Simulation summary

We ran ωB97X-V on the transition state of the gas-phase silylation MoCl4 + SiHCl3 → Mo(SiCl3)Cl3 + HCl (triplet path) and found that its distance between the H and Cl atoms of the bond being made is 1.65 Å and its H–Cl Mayer bond order (forming bond) is 0.34.

We ran ωB97X-D3(BJ) on the TS of SiCl3(CH2CH2CH3) + SiF(OH)(OSiH3)2 → SiCl2(CH2CH2CH3)(OSiF(OSiH3)2) + HCl (gas phase) (singlet path; second reactant: a molecular model of a silanol beside a fluoride; surface modeled: silica) and found that its distance between the H and Cl atoms of the bond being made is 1.73 Å and its H–Cl Mayer bond order (forming bond) is 0.36.

When the transition state of the gas-phase reaction HCl + cyclo[OSiH2OSiH2OSiH2] → HOSiH2OSiH2OSiH2Cl (singlet path; second reactant: a molecular model of a siloxane ring of three Si; surface modeled: silica) is calculated with ωB97X-D3(BJ), the breaking H–Cl bond length is 1.83 Å, the Mayer bond order (MBO) of the H–Cl bond being broken is 0.30, the breaking Si–O bond length is 1.80 Å, the Mayer bond order (MBO) of the Si–O bond being broken is 0.72, the distance between the H and O atoms of the bond being made is 1.03 Å and the H–O Mayer bond order (forming bond) is 0.70.

We ran ωB97X-D3(BJ) on the transition state of the gas-phase protolysis WCl6 + HCOOH → W(HCOO)Cl5 + HCl (singlet path) and found that its distance between the H and Cl atoms of the bond being made is 1.37 Å and its H–Cl Mayer bond order (forming bond) is 0.77.

When the reactant complex of the gas-phase protolysis MoOCl4 + H2O2 → MoO(OOH)Cl3 + HCl (singlet) is calculated with ωB97X-D3(BJ), the d(H–Cl) for the bond formed by the reaction is 2.31 Å and the Mayer bond order (MBO) of the H–Cl bond created during the reaction is 0.07.

When the transition state of the gas-phase reaction HCl + Si(OH)3(Si(OH)3) → SiH(OH)3 + SiCl(OH)3 (singlet path; second reactant: a molecular model of an oxygen vacancy, which is an Si-Si bond; surface modeled: silica) is calculated with ωB97X-D3(BJ), the breaking H–Cl bond length is 1.62 Å, the Mayer bond order (MBO) of the H–Cl bond being broken is 0.38, the breaking Si–Si bond length is 2.50 Å, the breaking-bond Si-Si bond order (Mayer) is 0.54, the distance between the H and Si atoms of the bond being made is 1.84 Å and the H–Si Mayer bond order (forming bond) is 0.29.

When the MoCl5·CH3CH(CH3)OH adduct preceding gas-phase protolysis to Mo(CH3CH(CH3)O)Cl4 and HCl (doublet state) is calculated with ωB97X-D3(BJ), the d(H–Cl) for the bond formed by the reaction is 2.52 Å and the Mayer bond order (MBO) of the H–Cl bond created during the reaction is 0.00.

When the gas-phase silylation TS for MoO2Cl2 + SiH2Cl2 → MoO2(SiHCl2)Cl + HCl (on the singlet potential energy surface) is calculated with ωB97X-D3(BJ), the distance between the H and Cl atoms of the bond being made is 1.43 Å and the H–Cl Mayer bond order (forming bond) is 0.58.

When the gas-phase reaction MoCl5 + HOSiH2OSiH2OH → Mo(OSiH2OSiH2OH)Cl4 + HCl (second reactant: a molecular model of a pair of neighbouring silanols; surface modeled: silica) is calculated with ωB97X-D3(BJ), the distance between the newly bonded H and Cl atoms in the second product is 1.28 Å and the H-Cl Mayer BO (bond formed, product 2) is 0.99.

We ran ωB97X-D3(BJ) on the transition state of the gas-phase silylation ZrCl4 + SiH4 → Zr(SiH3)Cl3 + HCl (singlet path) and found that its distance between the H and Cl atoms of the bond being made is 1.38 Å and its H–Cl Mayer bond order (forming bond) is 0.68.

When the transition state for HCl + Si(OH)(OSiH3)3 → H2O + SiCl(OSiH3)3 in the gas phase (singlet path; second reactant: a molecular model of a lone silanol; surface modeled: silica) is calculated with ωB97X-D3(BJ), the breaking H–Cl bond length is 2.03 Å, the Mayer bond order (MBO) of the H–Cl bond being broken is 0.17, the breaking Si–O bond length is 1.82 Å, the Mayer bond order (MBO) of the Si–O bond being broken is 0.77, the distance between the H and O atoms of the bond being made is 1.00 Å and the H–O Mayer bond order (forming bond) is 0.82.

We ran ωB97X-D3(BJ) on the reactant adduct in the vapor-phase protolysis step TiCl4 + H2O2 → Ti(OOH)Cl3 + HCl (singlet state) and found that its d(H–Cl) for the bond formed by the reaction is 2.30 Å and its Mayer bond order (MBO) of the H–Cl bond created during the reaction is 0.07.